At the r²SCAN+rVV10 level, Na2Mn2OS2 (I4/mmm) shows a largest altermagnetic band splitting of 1.38 eV, an avg. altermagnetic splitting ΔE_avg of 0.593 eV and an energy gain of the most stable altermagnetic configuration over the lowest non-altermagnetic one of 0.4 meV per magnetic atom. According to DFT-r2SCAN, LaCuAs (P63/mmc) has an enthalpy of formation of -1.06 eV per atom. According to r²SCAN+rVV10, antifluorite Na2Se has a mass density of 2.70 g cm⁻³, a decomposition energy (negative if stable) of -229 meV atom⁻¹ and a crystal binding energy relative to isolated atoms of 2.91 eV per atom. Experimentally, Na2Se (Fm-3m) has a density of 2.625 g/cm³ (C1) and a cohesive energy of 2.72 eV per atom (heats of formation). According to r²SCAN+U, Ba2ScWO6 (I4/mmm) has a mass density of 7.20 g cm⁻³.